First-principles data

SnYZr (space group P4/nmm, tetragonal) was studied in r2SCAN, where its formation energy equals -0.7 eV per atom.
Within r2SCAN, chalcopyrite zinc tin diarsenide is found to have a r2SCAN electronic dielectric constant of 13.98. Experiment gives ZnSnAs2 (I-42d) an electronic permittivity of 13 (in the basal plane).
CHf4N (space group P-3m1, trigonal) was studied in r2SCAN, where its √⟨v_F²⟩ equals 3.39 10⁵ m/s, its ω_p,a equals 3.91 eV, its plasma frequency along the b axis equals 3.91 eV and its plasma energy along the c direction equals 3.06 eV.
SbTe2 (space group P-3m1, trigonal) was studied in r2SCAN+D4, where its ρ_calc equals 6.49 g/cm3, its decomposition energy (negative if stable) equals 68 meV atom⁻¹ and its density of states at the Fermi level equals 0.68 per eV per atom.